Within SevenNet-l3i5 (machine-learned potential), Co2RuNi2Al5 (P4mm) (-4.5% uniaxial strain along [001], other dimensions held) is found to have a strain energy E_s of 20.23 meV atom⁻¹ and a stress along the uniaxial loading direction (positive for tension) of -12.38 GPa.
Within HSE06+D3(BJ), C4HN5 (P21/c) (+0.5% uniaxial strain along [100]) is found to have a theoretical minimum direct band gap of 5.175 eV.